DFT results

bare β-Si3N4 (0001) surface, surface N atom (bonded to N and 2 Si; 0.1 Å below the adsorbate-free surface's top heavy atom) beside reacted O3 (split into O (on Si) and O2 (on N and Si)), coverage = 0.67/nm2
functional: r2SCAN on r2SCAN+rVV10 geometries
remark: the surface is metastable, as it has a lower form; other products may be lower
Bader charge of N (ground state): -0.93 e